{"formula": "hydroxylated α-Al2O3(0001), with 15.3 bridging OH per nm²", "case": "Si atom (bonded to 2 H and 2 I, and to O of the surface) of intact adsorbed SiH2I2, coverage 0.73 per nm²", "xc": "r2SCAN on r2SCAN+rVV10 geometries", "ground-state q_Bader(Si) [e]": 2.50, "atoms-in-molecules (AIM) charge on Si with the core vacancy present and its charge counted [e]": 1.62, "Bader electron gain ΔN of the adsorbate in response to core ionization (overestimates the transferred charge)": 0.25}
{"formula": "NH2/NH-terminated a-Si3N4 (4.3 and 4.3 groups/nm², respectively) following N–H* + WF6(g) → N–WF5* + HF(g)", "case": "H2 adsorbed, 1.16 nm² cell", "xc": "r2SCAN+rVV10", "remark": "not checked against measurements; one patch of a glass that a learned potential made; the precursor's own reaction is doubtful; the slab has a lower form", "energy change on adsorption of the intact molecule (negative if bound) [eV]": -0.09}
{"formula": "adsorbed F atoms on γ-TiAl(110) with Al termination", "case": "1.37 nm² cell", "xc": "r2SCAN+rVV10//rev-vdW-DF2", "remark": "not checked against measurements; the slab's lower magnetic state isn't used", "ΔE_f per adsorbate at 0.7 nm^-2 vs. F2(g), mean [eV]": -4.32, "ΔE_f per adsorbate at 11.0 nm^-2 vs. F2(g), mean [eV]": -4.64}
{"formula": "P substituting for Co at the coincidence interface of Si-terminated CoSi2(111) with β-Si3N4(0001)", "case": "one solute atom per 0.49 nm², matched at 4:1 surface cells, rotated by 0°, Si3N4 strained by -1.2% and -1.2%", "xc": "RPBE", "remark": "the same calculation in r2SCAN missed its lab check; an idealized interface, with no sites tried inside the Si3N4; the fracture surfaces are metastable", "free-surface minus interface segregation energy per solute atom (Rice-Wang, negative = embrittling), with the solute on the CoSi2 fracture surface [eV]": -0.36}
{"formula": "Si(nPr)Cl3 adsorbed on hydroxylated monoclinic ZrO2(-111), with 4.5 bridging OH per nm²", "case": "coverage 0.75 per nm², intact", "xc": "r2SCAN+rVV10", "remark": "not checked against measurements; partly dissociated, with a bond stretched by over 18%; at best metastable, as a reacted form is lower in r2SCAN+rVV10; a bond of the surface opens", "adsorption energy (negative if bound) [eV]": -2.04}
{"formula": "amorphous In2O3", "case": "O atom (bonded to 4 In; 3.31 Å from the defect) at interstitial H (charge -1; as a hydroxyl; nearest metals In at 2.3 Å, In at 2.6 Å, In at 2.7 Å, In at 2.8 Å and In at 3.0 Å)", "xc": "HSE06 on r2SCAN geometries", "remark": "such values missed their lab check; a learned potential made the glass; it may ionize in a larger cell; metals trap two of the electrons, and in HSE06 such forms are almost never as stable as charge +1; includes a lasting rearrangement of the glass", "electric quadrupole coupling constant C_Q of the O-17 nucleus [MHz]": -1.35}
{"formula": "free-standing wz-GaN(0001) (bulk space group P6_3mc, thickness of 7 cation layers)", "case": "bare", "xc": "r2SCAN+rVV10", "remark": "not checked against measurements", "average M–N_3c bond length on the negative polar face [Å]": 1.87, "mean net atomic charge from Bader analysis for nitrogen bonded to 3 cations on the face at the negative end of the polarisation [e]": -1.40}
{"formula": "the gas-phase dissociation RhCl(CO)3⁻ → Rh(CO)3 + Cl⁻", "xc": "ωB97M-V//ωB97X-D3(BJ)", "remark": "not checked against measurements", "E_diss at 0 K [eV]": 1.57}
{"formula": "LaF3 (0001)", "case": "reaction La(N2H4)* + 3 F* → La vacancy + LaF3(N2H4)(g) at a top La atom (originally bonded to 9 F), 1.33 nm² cell", "xc": "ωB97M-V//r2SCAN+rVV10", "remark": "not checked against measurements", "energy required for desorption of the etch product [eV]": 6.47}
{"formula": "polar orthorhombic (Pca21) Hf0.5Zr0.5O2 with Ge on 6.25% of the cation sites", "case": "(111) film at +1% biaxial strain, one quasi-random Hf15Zr15Ge2O64 cell, uniform polarization reversal with the polar and spacer layers swapping roles", "xc": "HSE06 on r2SCAN+rVV10 geometries", "remark": "another path to the same state is lower", "theoretical band gap (at the transition state) [eV]": 5.8}
{"formula": "RuAl", "sg": "Pm-3m", "case": "cleavage on the (100) plane, cut between atomic planes 1.49 Å apart, with Ru outermost on one side and Al on the other", "xc": "r2SCAN", "remark": "r2SCAN probably overstates the clean faces' magnetism", "normal traction T_n at rigid opening δ = 0.15 Å [GPa]": 17.3, "normal traction T_n at rigid opening δ = 0.3 Å [GPa]": 28.6, "normal traction T_n at rigid opening δ = 0.45 Å [GPa]": 35.1, "normal traction T_n at rigid opening δ = 0.6 Å [GPa]": 36.8, "normal traction T_n at rigid opening δ = 0.67 Å [GPa]": 37.0, "normal traction T_n at rigid opening δ = 0.8 Å [GPa]": 36.3}
{"formula": "gaseous CHFI", "case": "name: fluoroiodomethyl radical", "xc": "CCSD(T)//ωB97X-D3(BJ)", "adiabatic IE [eV]": 8.06}
{"formula": "otherwise H-passivated Si(001)-2×1 surface", "case": "reaction NH3(g) → NH2* + H* (dissociative adsorption) at neighbouring atoms of two dimers in one row (bare Si and bare Si), 2.36 nm² cell", "xc": "r2SCAN+rVV10", "remark": "this method missed its lab check on barriers", "E_a from the adsorbed state [eV]": 0.39, "ΔE‡ measured from the infinitely separated reactants [eV]": -0.94, "reverse barrier [eV]": 1.58}
{"formula": "alpha-quartz SiO2", "sg": "P3221", "case": "Ga on Si's site, net spin 2 μB at charge +1 and 1 μB at charge 0, in a metastable form at charge 0", "xc": "HSE06", "remark": "from an extrapolated curve; such barriers missed their lab check, and real ones can be far lower", "E_b,p (classical, CC diagram, q = 0 before capture) [eV]": 0.17, "Marcus barrier for hole capture in charge state 0 [eV]": 0.18}
{"formula": "interfacial Si vacancy (V_Si) at SiO2/Si(001), model 3", "case": "4.8 Å into the Si from interface 2, at a site bonded to 4 Si, Fermi level at the VBM of Si, against Si", "xc": "HISS", "remark": "one site in one model; not converged with the cell's size; not checked against measurements", "defect formation energy E_f for q = +2 [eV]": 3.79}
{"formula": "the reaction Zn(C2H5)F* → ZnF* + C2H5* on Ir(111)", "xc": "r2SCAN+rVV10//rev-vdW-DF2", "remark": "this method puts whole depositions too far uphill", "reaction energy with each species adsorbed separately [eV]": -0.77}
{"formula": "dissociative electron attachment to gas-phase SiH2ClI yielding SiHClI⁻ + H", "xc": "ωB97M-V//ωB97X-D3(BJ)", "remark": "not checked against measurements", "thermodynamic energy threshold E_thr at 0 K [eV]": 1.12}
{"formula": "MgO", "case": "Sb substituting for Mg, charge +3", "xc": "HSE06", "direction-independent on-site spring constant k of antimony [eV/Å²]": 44.2}
{"formula": "beta-SiC", "case": "Te substituting for C", "xc": "DD-RSH-CAM", "remark": "this charge state isn't settled", "shortest Te–Si separation, defect charge 0 [Å]": 2.37, "displacement of Te from the lattice site in charge state 0 [Å]": 0.02}
{"formula": "amorphous In-Ga mixed oxide with a molar In-to-Ga ratio of 2:1", "case": "O atom (bonded to 2 In and 2 Ga; 3.90 Å from the defect) at interstitial H (charge +1; as a hydroxyl; nearest metals In at 2.5 Å, In at 2.6 Å, Ga at 2.6 Å, In at 2.6 Å and In at 2.7 Å)", "xc": "HSE06 on r2SCAN geometries", "remark": "such values missed their lab check; a learned potential made the glass", "electric quadrupole coupling constant C_Q of the O-17 nucleus [MHz]": 2.06}
{"formula": "the aqueous cleavage of the Si-N bond of Si(NH2)3-N(CH3)SiH3 (a cluster model of SiCN) by water (helped by H3PO4)", "case": "3 further explicit waters, etchant at 1 mol/L, associative path", "xc": "LC-ωPBE-D3(BJ)/SMD//B3LYP-D4", "remark": "this method missed its lab check; in ωB97M-V/SMD it lies below a neighboring minimum, so is no barrier from that side", "Gibbs free energy of the fifth transition state (2 H transfers) relative to the separated reactants at 25 °C [kJ mol⁻¹]": -70.4, "Gibbs energy of the seventh transition state relative to the separated reactants (H transfer, 25 °C) [kJ/mol]": -56.8, "Gibbs energy of the eighth transition state relative to the separated reactants (H transfer, 25 °C) [kJ/mol]": -54.5}
{"formula": "HfO2-on-SiO2 dielectric stack on the (001) surface of silicon", "case": "O atom (bonded to 2 Si at 1.59 to 1.65 Å with an angle of 157°; 2.5 Å from the defect's centre; at the Si/SiO2 interface at the channel's upper face) at interstitial H (charge +1; 0.7 Å into the Si from the Si/SiO2 interface at the channel's upper face) in a stack", "xc": "HSE06 ΔSCF", "remark": "atoms' shifts narrowly missed their lab check; one small model of the interface", "defect-induced shift in the O 1s binding energy of the same atom [eV]": 0.86}
{"formula": "Zn_W in free-standing monolayer 2H-WSe2", "xc": "rev-vdW-DF2", "remark": "not checked against measurements", "E_form (neutral, hcp Zn and bcc W references) [eV]": 4.08}
{"formula": "Sc/F co-substituted rutile TiO2 (2 Ti-site Sc and 2 O-site F per 8 f.u.)", "case": "lowest arrangement found, stress-free, space group P1, the ideal rutile cell's axes a ≤ b, single domain at 0 K and fixed strain", "xc": "LDA", "remark": "the same calculation in r2SCAN+rVV10 missed its lab check; the cell is polar, so this may be a frozen ferroelectric's response; undoped rutile TiO2 comes out much too soft", "a-axis large-signal dielectric constant κ for a ±1 MV/cm field swing": 65.3, "induced polarization along the a axis at 1 MV/cm for the stiffer field polarity [μC/cm²]": 5.53, "energy-storage density W at E = 1 MV/cm (E ∥ a, stiffer sense) [J/cm³]": 2.74, "P_ind at 1 MV/cm along the more polarizable of +a and −a [μC/cm²]": 5.85, "stored energy density at 1 MV/cm along a (softer field polarity) [J/cm³]": 2.95}